First-principles data

formula	symmetry	functional	remark	result	measured
triclinic Mn2CrO6	P1	r2SCAN+U	-	max. atomic moment 2.61 μ_B; μ0M 0.00 T; energy gain of the FM state over the most stable alternative spin configuration -12.5 meV per magnetic atom	-
orthorhombic Nd2Cu2O5	Pbam	r²SCAN	4f moments left out	max. atomic moment 0.52 μ_B; μ0M 0.00 T; energy gain of the FM state over the most stable alternative spin configuration -96 meV per magnetic atom	-
orthorhombic CuSiO3	Pmma	r²SCAN	-	max. atomic moment 0.71 μ_B; μ0M 0.00 T; energy gain of the FM state over the most stable alternative spin configuration -2 meV per magnetic atom	-
tetragonal MnCoAs	P4/nmm	r²SCAN	-	max. atomic moment 3.75 μ_B; μ0M 0.00 T; magnitude of the spin polarisation P at the Fermi energy 0.0 %; energy gain of the FM state over the most stable alternative spin configuration -76.4 meV per magnetic atom	-
Mn6PtAu2	I4/mmm	r²SCAN	-	max. atomic moment 3.99 μ_B; μ0M 0.00 T; magnitude of the spin polarisation P at the Fermi energy 0.0 %; energy gain of the FM state over the most stable alternative spin configuration -374 meV per magnetic atom	-
Co2GeO4	Fd-3m	GGA-PBE	-	max. atomic moment 2.52 μ_B; μ0M 0.96 T; magnitude of the spin polarisation P at the Fermi energy 100 %; energy gain of the FM state over the most stable alternative spin configuration 32 meV per magnetic atom	ordered moment 3.2 μB (cubic, for Co, 4.2 K)
orthorhombic ZrCo6Ga6	Immm	r²SCAN	-	max. atomic moment 1.71 μ_B; μ0M 0.00 T; magnitude of the spin polarisation P at the Fermi energy 0.0 %; energy gain of the FM state over the most stable alternative spin configuration -10 meV per magnetic atom	-
tetragonal BiMnO4	I41/amd	r²SCAN	-	max. atomic moment 1.43 μ_B; μ0M 0.00 T; energy gain of the FM state over the most stable alternative spin configuration -7 meV per magnetic atom	-